Simulation summary

fluorine-passivated α-Al₂O₃(0001) with 10.2 fluorine atoms per nm², reaction Al(SCH3)2* + F* → Al vacancy + AlF(SCH3)2(g) at a top Al atom (originally bonded to 3 F and 3 O), in a rebuilt form of the surface, 1.37 nm² cell by r2SCAN+rVV10 (remark: not checked against measurements; the surface has many rebuilt forms, and lower ones may exist) -> desorption energy of the etch product 5.69 eV
hydroxylated wurtzite ZnO(0001), with 5.6 bridging OH per nm², surface Zn atom (bonded to 5 O; 1.2 Å below the adsorbate-free surface's top heavy atom; one of 2 alike) beside intact adsorbed iPrOH, coverage 0.92 per nm² by HSE06 ΔSCF on r2SCAN+rVV10 geometries (remark: the slab has an unscreened polarization field; the slab's own field lowers the top's lines by roughly 0.2 eV against the substrate's; at best metastable, as a reacted form is lower; a bond of the surface opens) -> core-level Zn 2p3/2 binding-energy shift (relative to the substrate's own line) 0.05 eV
bond cleavage in isolated Mn(CF₃)(CO)₄⁻ giving Mn(CO)₄ + CF₃⁻ by ωB97M-V//ωB97X-D3(BJ) (remark: not checked against measurements; far from the other functionals; a ground state's spin is unsure) -> dissociation energy at 0 K 3.46 eV
reaction ScCp2Cl* → ScCpCl* + (Cp)* on Al/Sc-terminated Al3Sc(111) precovered with 10.3 Sc per nm², 2.03 nm² cell by r2SCAN+rVV10//rev-vdW-DF2 (remark: the same calculation in rev-vdW-DF2 missed its lab check on clean surfaces' barriers; may include the slab's own magnetism; the program warned about an electronic state; DFT didn't follow the whole path; it binds differently on the clean surface; the clean surface's value is doubtful) -> energy of the transition state less that on the clean surface, both relative to the gas -1.76 eV
tetragonal hafnium silicate (space group I4₁/amd, tetragonal), Sc_Hf, charge 0, spin 1/2, about C1 symmetry, nucleus: Si with 4 O at 1.59 to 1.67 Å, 1.67 Å from the atom with the most spin by PBEsol on HSE06 geometries (remark: a lower, rearranged state exists; the isotropic part lacks core polarization) -> isotropic ²⁹Si hyperfine coupling a 16.8 MHz, axial ²⁹Si hyperfine coupling b (A∥ = a + 2b) -0.45 MHz
antipolar orthorhombic Pbca Hf₀.₅Zr₀.₅O₂ with 1.56% uncompensated O vacancies on the O sites, clamped to the polar phase's (001) plane at +2% biaxial strain, in its own lowest orientation, one quasi-random Hf16Zr16O63 cell by r2SCAN+rVV10 -> volume per cation site 33.92 Å³, mean in-plane stress (positive if tensile) 7.7 GPa
β-Si₃N₄ (0001) facet functionalized with NH₂ at 6.0/nm² and NH at 6.0/nm², N atom (in a molecule with no bond to the surface; bonded to 2 C and Hf; accepting an H bond from N; one of 4 alike) of intact adsorbed Hf(NMe2)4, coverage 0.67 per nm² by PBEsol ΔSCF on r2SCAN+rVV10 geometries (remark: its lab check passed, but had no case like this) -> core-level N 1s binding energy (from the vacuum level of the adsorbate-free surface, calibrated to one measured line) 402.41 eV, core-level N 1s binding-energy shift (relative to the substrate's own line) 1.86 eV
GeO₂ film on the Ge(001) substrate, Ge atom (bonded to 3 Ge at 2.53 to 2.62 Å; 0.0 Å from the defect's centre; 1.1 Å into the Ge from the interface) at a Ge dangling bond (backed by three Ge) (charge -1; 1.1 Å into the Ge from the interface) in a stack by r2SCAN ΔSCF on HSE06 geometries (remark: atoms' shifts narrowly missed their lab check; one small model of the interface) -> core-level Ge 2p binding-energy shift (relative to the mean line inside the Ge without the defect) -0.91 eV
adsorbate-free Mo(110), band of the antisymmetric deformation of CH3 bonded to In and Mo (the lower in wavenumber of 2 such; one mode per cell) at the reacting site after the step InMe3 → InMe2* + Me*, 1.1 nm² cell by r2SCAN+rVV10 (remark: not checked against measurements; the product may have lower forms) -> infrared intensity (per cell, field normal to the surface) 0.1 km/mol
orthorhombic titanium disilicide (space group Cmcm, orthorhombic), Ta impurity, rich limits set by the pure elements or spontaneous vacancies, ignoring other compounds by RPBE on r2SCAN geometries (remark: the same calculation in r2SCAN missed its lab check; this route is in doubt) -> equilibrium activation energy of diffusion by Ti vacancies, from its most stable site (Ti-rich) 7.40 eV, equilibrium activation energy of diffusion by Ti vacancies, from its most stable site (Si-rich) 5.98 eV
reaction RuCp2* → Ru(cyclo[CCHCHCHCH])(Cp)* + H* on Al-terminated RuAl(100) precovered with 16.1 H per nm², 1.61 nm² cell by harmonic transition-state theory on rev-vdW-DF2 (remark: this method missed its lab check on clean surfaces' barriers; the barrier may be too high, as the path starts above the reactants' lowest state; the barrier may be too low, as DFT didn't follow the whole path; any barrier to entering the layer is left out; may be too fast, as any rise to the separated fragments isn't counted) -> log10 of the reaction probability per collision from the gas (300 °C, if the layer doesn't block it) 0.0
cubic Al₃Lu (space group Pm3̄m, cubic), V_Lu–Oᵢ center by PBEsol + defect scattering theory (remark: not checked against measurements) -> residual resistivity in the dilute limit 23.4 μΩ cm per at.%
luzonite Ga₀.₇₅Al₀.₂₅As, vanadium on the Ga site, an ordered alloy, in the growth that favours it most, with chemical potentials relative to the elements of -0.57 eV for V and -0.15 eV for Ga by r2SCAN with HSE06 band edges (remark: not converged with the cell's size; not checked against measurements) -> formation energy with Fermi level at valence band top (charge +1) 1.40 eV
Sn-substitutional Re in freestanding ML 1T-SnS₂ by r2SCAN+rVV10 (remark: not checked against measurements) -> formation energy when neutral (from hcp Re and α-Sn) 0.70 eV
V_N near the a-Al₂O₃/a-Si₃N₄ interface, 3.1 Å into the amorphous Si3N4 from interface 2, at a site bonded to 3 Si by r²SCAN (remark: one site in one model; one charge is only metastable; the glass itself may hold the carrier; the carrier is trapped on other atoms nearby; the same calculation in HSE06 missed its lab check) -> transition level above valence band of amorphous Si3N4 (+3/+2) -0.28 eV
ordered Hf₀.₅Zr₀.₅O₂ (space group Pc, monoclinic), Mg_Hf–La_Hf center, polar orthorhombic phase, Hf and Zr in alternate (001) planes, charge 0, spin 1/2, about C1 symmetry, nucleus: Hf with 8 O at 2.04 to 2.58 Å, 2.58 Å from the atom with the most spin by HSE06 (remark: a lower, rearranged state exists) -> net spin on the atom (in its Voronoi cell) -0.010 electrons, net p spin on the atom (in its PAW sphere) -0.001 electrons, net d spin on the atom (in its PAW sphere) -0.008 electrons
amorphous indium gallium zinc oxide with an atomic ratio of In:Ga:Zn = 1:2:1, Ga atom (bonded to 4 O; 3.94 Å from the defect) at an O vacancy holding one H (charge -1; as H on metal; the missing O was bonded to 1 In, 1 Ga and 1 Zn; nearest metals Ga at 1.8 Å, Zn at 2.1 Å, In at 2.6 Å, Zn at 3.0 Å and Ga at 3.2 Å) by LAK on r2SCAN geometries (remark: such values missed their lab check; a learned potential made the glass; it may ionize in a larger cell; metals trap two of the electrons, and in HSE06 such forms are almost never as stable as charge +1) -> quadrupole coupling C_Q of ⁷¹Ga 19.3 MHz
indium gallium oxide (amorphous, 3 In per 1 Ga), In atom (bonded to 5 O; 3.60 Å from the defect) at an O vacancy with one H 2.3 Å away (charge -1; as H on metal; the missing O was bonded to 3 In; the metals nearest to the vacant site are In at 1.3 Å, In at 2.0 Å, In at 2.5 Å, In at 3.7 Å and In at 3.8 Å) by r²SCAN (remark: not checked against measurements; a learned potential made the glass; the structure isn't a minimum in HSE06; it may ionize in a larger cell; metals trap two of the electrons, and in HSE06 such forms are almost never as stable as charge +1; without the cell's charged background, about 0.2 eV higher per unit of positive charge; with the core hole its sign may differ) -> initial-state In 1s binding-energy shift (relative to its element's mean in the defect-free film) -0.36 eV, initial-state In 1s binding-energy shift (relative to the same atom without the defect) -0.14 eV
indium gallium oxide (amorphous, 2 In per 1 Ga), O atom (bonded to 3 In; 2.87 Å from the defect) at an O vacancy with one H 2.8 Å away (charge -1; as H on metal; the missing O was bonded to 2 In and 2 Ga; the metals nearest to the vacant site are In at 1.8 Å, Ga at 1.9 Å, In at 2.2 Å, Ga at 2.5 Å and Ga at 3.6 Å) by LAK on r2SCAN geometries (remark: such values missed their lab check; a learned potential made the glass; metals trap two of the electrons, and in HSE06 such forms are almost never as stable as charge +1; includes a lasting rearrangement of the glass) -> quadrupole coupling C_Q of ¹⁷O 4.50 MHz
c-silicon, Zn_Si–C_Si center, in its lowest form at each charge by HSE06 -> change in formation energy at a hydrostatic volume change of -1.5% (charge -1, Fermi level at the valence band top) -205 meV, change in formation energy at a hydrostatic volume change of +1.5% (charge -1, Fermi level at the valence band top) 192 meV, change in formation energy at -2% biaxial strain in the (001) plane in the most favourable orientation (charge -1, Fermi level at the valence band top) -563 meV, change in formation energy at +2% biaxial strain in the (001) plane in the most favourable orientation (charge -1, Fermi level at the valence band top) 58 meV, change in formation energy at -1% strain under uniaxial stress along [110] in the most favourable orientation (charge -1, Fermi level at the valence band top) -227 meV, change in formation energy at +1% strain under uniaxial stress along [110] in the most favourable orientation (charge -1, Fermi level at the valence band top) 9 meV
O vacancy defect near the interface of an amorphous SiO₂ film with a β-Ga₂O₃(010) substrate, 4.3 Å into the amorphous SiO2 from interface 1, at a site bonded to 2 Si, Fermi level at the VBM of β-Ga2O3, against O2 molecules by r²SCAN (remark: one site in one model; not checked against measurements) -> formation energy (charge +1) 4.68 eV, formation energy (charge 0) 5.22 eV
gas-phase dissociative electron attachment e⁻ + ZrCl3(hfac) → ZrCl3⁻ + hfac, hfac: hexafluoroacetylacetonato by B2GP-PLYP-D3(BJ)//ωB97X-D3(BJ) (remark: not checked against measurements; a ground state's spin is unsure; spin-contaminated) -> thermochemical threshold energy at 0 K 4.07 eV
SiH₂I₂* → SiH₂I* + I* elementary reaction on Si-terminated NbSi₂ ((101̄2) facet) with an I precoverage of 5.2 per nm², 1.53 nm² cell by r2SCAN+rVV10//rev-vdW-DF2 (remark: the same calculation in rev-vdW-DF2 missed its lab check on clean surfaces' barriers; a lower path, on which other bonds change too, may exist; it binds differently on the clean surface) -> energy of the transition state less that on the clean surface, both relative to the gas 2.12 eV
nitrogen-doped polar orthorhombic Hf₀.₅Zr₀.₅O₂ (space group Pca2_1), N on 3.12% of anion sites, compensating V_O on 1.56% of O sites, clamped to the polar phase's (111) plane at 0% biaxial strain, in its own lowest orientation, one quasi-random Hf16Zr16O61N2 cell by LDA (remark: not checked against measurements) -> energy relative to the polar Pca21 film 0.0 meV per formula unit